Relaxed structures from a DFT study of the reaction OH* + N2H4 → NHNH2* + H2O (surface group's replacement) on hydroxylated anatase TiO2(001), with 4.7 terminal OH per nm²

They can include metastable forms and reference structures, such as a clean host or a free molecule. Learned potentials proposed many of the starting structures, and made any amorphous part.

A slab (H14N2O77Ti36), relaxed in r2SCAN+rVV10 with the first 63 atoms held:
129
Lattice="11.3252 0 0 0 11.3252 0 0 0 27.5" pbc="T T F"
H 8.209 0.358 6
H 1.219 0.565 6.51
H 5.074 3.08 6.616
O 7.602 0.597 6.709
H 11.316 2.146 6.725
O 0.296 0.587 6.818
O 3.492 0.589 6.821
H 3.692 1.567 6.768
H 7.426 2.144 6.76
O 11.254 3.138 6.788
O 4.137 3.077 6.883
O 7.269 3.125 6.881
O 0.017 5.879 7.621
O 3.733 5.895 7.627
O 7.56 5.909 7.598
O 11.28 9.149 7.622
O 3.805 9.166 7.598
O 7.571 9.197 7.658
Ti 11.31 4.165 8.206
Ti 3.755 10.856 8.22
Ti 7.536 10.867 8.233
Ti 3.772 4.221 8.28
Ti 7.527 4.213 8.252
Ti 11.322 10.812 8.269
Ti -0.001 7.499 8.414
Ti 3.772 7.538 8.405
Ti 7.549 7.511 8.417
O 9.453 11.131 8.65
O 5.666 11.151 8.643
O 1.91 3.917 8.657
O 9.411 4.004 8.693
O 5.644 4.198 8.778
O 5.663 7.532 8.775
O 9.434 7.519 8.785
O 1.884 7.566 8.78
O 1.871 10.9 8.752
O 3.765 3.738 10.233
O 7.541 3.722 10.218
O 11.323 3.737 10.187
O 7.551 11.246 10.197
O 11.315 11.25 10.237
O 3.781 11.277 10.204
O 3.774 7.502 10.328
O 7.546 7.479 10.333
O 11.324 7.494 10.337
Ti 1.874 3.714 10.639
Ti 9.431 3.734 10.633
Ti 5.655 11.305 10.639
Ti 9.438 11.298 10.65
Ti 5.659 3.75 10.664
Ti 1.887 7.501 10.727
Ti 5.658 7.518 10.728
Ti 9.437 7.51 10.728
Ti 1.89 11.271 10.658
O 1.876 1.839 11.058
O 5.665 1.846 11.06
O 9.434 1.844 11.06
O 1.883 5.615 11.093
O 5.657 5.632 11.125
O 9.435 5.617 11.103
O 1.894 9.389 11.119
O 5.66 9.404 11.093
O 9.427 9.398 11.096
O 5.649 11.305 12.626
O 9.428 11.279 12.601
O 1.888 3.726 12.671
O 5.659 3.735 12.695
O 9.427 3.724 12.684
O 1.869 7.507 12.686
O 5.668 7.528 12.696
O 9.427 7.508 12.696
O 1.885 11.295 12.655
Ti 1.872 9.41 13.036
Ti 5.649 9.423 13.025
Ti 9.42 9.399 13.027
Ti 9.428 1.829 13.068
Ti 1.888 1.857 13.102
Ti 5.66 1.854 13.108
Ti 1.88 5.603 13.108
Ti 5.676 5.607 13.132
Ti 9.429 5.578 13.13
O 3.76 9.434 13.419
O 11.308 9.429 13.43
O 7.539 9.458 13.424
O -0.001 1.836 13.505
O 7.55 1.855 13.515
O 3.774 5.666 13.524
O 3.767 1.842 13.56
O 11.323 5.632 13.551
O 7.546 5.665 13.594
O 9.444 1.342 14.945
O 1.874 9.359 14.985
O 5.644 9.44 14.97
O 9.419 9.376 14.989
O 5.685 1.597 15.055
O 1.85 1.667 15.083
O 9.448 5.709 15.091
O 1.901 5.836 15.066
O 5.63 5.775 15.106
Ti 3.761 9.43 15.334
Ti 7.529 9.415 15.342
Ti 11.309 9.37 15.344
Ti 11.313 1.349 15.452
Ti 3.776 1.433 15.533
Ti 7.569 1.37 15.482
Ti 0.011 6.024 15.542
Ti 3.788 6.091 15.487
Ti 7.577 6.043 15.606
O 7.451 7.75 16.111
O 11.293 7.722 16.131
O 3.789 7.763 16.101
O 0.03 11.008 16.133
O 3.736 11.052 16.136
O 7.527 11.013 16.177
O 7.889 2.514 16.801
O 10.902 2.504 16.829
O 3.828 2.482 16.939
H 9.94 2.505 17.006
H 7.471 3.444 16.979
H 3.826 3.476 17.014
H 0.007 4.036 17.018
O 0.084 5.029 17.03
O 3.684 5.052 17.038
N 7.117 4.921 17.161
H 2.835 5.149 17.494
N 8.283 5.606 17.577
H 9.085 5.006 17.749
H 6.302 5.119 17.735
H 8.158 6.312 18.291

A slab (H14N2O77Ti36), relaxed in r2SCAN+rVV10 with the first 63 atoms held:
129
Lattice="11.3252 0 0 0 11.3252 0 0 0 27.5" pbc="T T F"
H 8.209 0.358 6
H 1.219 0.565 6.51
H 5.074 3.08 6.616
O 7.602 0.597 6.709
H 11.316 2.146 6.725
O 0.296 0.587 6.818
O 3.492 0.589 6.821
H 3.692 1.567 6.768
H 7.426 2.144 6.76
O 11.254 3.138 6.788
O 4.137 3.077 6.883
O 7.269 3.125 6.881
O 0.017 5.879 7.621
O 3.733 5.895 7.627
O 7.56 5.909 7.598
O 11.28 9.149 7.622
O 3.805 9.166 7.598
O 7.571 9.197 7.658
Ti 11.31 4.165 8.206
Ti 3.755 10.856 8.22
Ti 7.536 10.867 8.233
Ti 3.772 4.221 8.28
Ti 7.527 4.213 8.252
Ti 11.322 10.812 8.269
Ti -0.001 7.499 8.414
Ti 3.772 7.538 8.405
Ti 7.549 7.511 8.417
O 9.453 11.131 8.65
O 5.666 11.151 8.643
O 1.91 3.917 8.657
O 9.411 4.004 8.693
O 5.644 4.198 8.778
O 5.663 7.532 8.775
O 9.434 7.519 8.785
O 1.884 7.566 8.78
O 1.871 10.9 8.752
O 3.765 3.738 10.233
O 7.541 3.722 10.218
O 11.323 3.737 10.187
O 7.551 11.246 10.197
O 11.315 11.25 10.237
O 3.781 11.277 10.204
O 3.774 7.502 10.328
O 7.546 7.479 10.333
O 11.324 7.494 10.337
Ti 1.874 3.714 10.639
Ti 9.431 3.734 10.633
Ti 5.655 11.305 10.639
Ti 9.438 11.298 10.65
Ti 5.659 3.75 10.664
Ti 1.887 7.501 10.727
Ti 5.658 7.518 10.728
Ti 9.437 7.51 10.728
Ti 1.89 11.271 10.658
O 1.876 1.839 11.058
O 5.665 1.846 11.06
O 9.434 1.844 11.06
O 1.883 5.615 11.093
O 5.657 5.632 11.125
O 9.435 5.617 11.103
O 1.894 9.389 11.119
O 5.66 9.404 11.093
O 9.427 9.398 11.096
O 1.878 11.281 12.636
O 5.654 11.287 12.615
O 9.458 11.301 12.646
O 1.884 3.721 12.677
O 5.658 3.732 12.691
O 9.425 3.735 12.68
O 1.875 7.496 12.697
O 5.658 7.514 12.699
O 9.427 7.522 12.662
Ti 1.881 9.4 13.038
Ti 5.66 9.415 13.027
Ti 9.44 9.428 13.027
Ti 1.881 1.825 13.118
Ti 5.658 1.836 13.083
Ti 9.463 1.878 13.117
Ti 1.857 5.575 13.114
Ti 5.653 5.592 13.12
Ti 9.423 5.619 13.095
O 3.772 9.422 13.426
O 7.55 9.421 13.423
O 11.322 9.408 13.432
O 3.79 1.844 13.512
O 7.56 1.802 13.502
O 11.31 5.605 13.533
O 0 1.851 13.583
O 3.758 5.645 13.566
O 7.522 5.615 13.561
O 1.935 1.472 15.002
O 5.681 1.508 15.001
O 9.424 6.088 14.975
O 1.887 9.434 14.99
O 5.662 9.418 14.976
O 9.436 9.384 14.982
O 9.404 1.783 15.098
O 1.847 5.778 15.117
O 5.642 5.754 15.142
Ti 3.773 9.399 15.34
Ti 7.55 9.405 15.339
Ti 11.323 9.426 15.353
Ti 3.796 1.357 15.492
Ti 7.566 1.408 15.459
Ti 3.769 6.042 15.507
Ti 7.554 6.088 15.522
Ti 11.29 6.093 15.509
Ti 0.02 1.461 15.611
O 3.751 7.722 16.09
O 0.037 7.784 16.136
O 7.497 7.776 16.149
O 7.596 11.062 16.107
O 3.8 11.002 16.172
O 11.298 11.065 16.153
O 3.898 2.414 16.919
O 7.278 2.535 16.918
O 7.886 5.028 16.924
O 10.829 5.052 16.923
N 0.776 2.471 17.025
H 3.849 3.413 16.968
H 7.664 4.051 16.966
O 3.644 4.959 17.019
H 9.872 5.132 17.114
H 6.363 2.502 17.237
N 10.825 2.211 17.539
H 2.792 5.016 17.471
H 1.56 2.239 17.627
H 10.293 3.062 17.69
H 10.758 1.545 18.301
